Simulation summary

optB88-vdW predicts that InAl4AsPSb3 (space group Cm) (remark: doubtful: it includes the strain energy of another functional's geometry) has a mixing enthalpy with respect to Cm InAl$_4$As$_2$Sb$_3$ and Cm InAl$_4$P$_2$Sb$_3$ of 0.365 meV/atom.